nickel trialuminide (R-3m), (11-20) surface, 7.1 Å thin film; DFT (PBEsol); average nearest-neighbour interatomic distance: 2.477 Å; film thickness (nucleus to nucleus): 5.652 Å; separation of the closest pair of atoms: 2.315 Å
zinc germanium nitride (P3m1), neutral zinc-on-germanium antisite defect, calculated in a cell of 36 atoms; DFT (PBEsol) (remark: doubtful); total spin magnetic moment of the cell: 0.122 μ_B; maximum local spin moment: 0.025 μ_B
CdZn2O3 (R3); mBJ; electron effective mass: 0.30 mₑ
rock-salt barium telluride (Fm-3m), (110) surface, 14.7 Å thin film; DFT (PBE); valence band maximum below the vacuum level: 3.55 eV [measured: BaTe (cubic, Fm-3m): ionisation energy 4.8 eV (298 K, photoelectric threshold)]